With DFT (r2SCAN), we obtain for BBaCuGdO₅ (No. 100) a calculated band gap of 0.56 eV.